When tantalum(V) oxide (Pmmn) (ε_[001] = +1.5%, uniaxial) is calculated with DFT (PBEsol), the longest distance from Ta to its first shell of neighbours is 2.187 Å and the mean transverse strain is -0.284 %.